Computed values

Calculations on Sr6SnO8 in Fm-3m with DFT (r2SCAN) yield a me* of 0.40 m_0.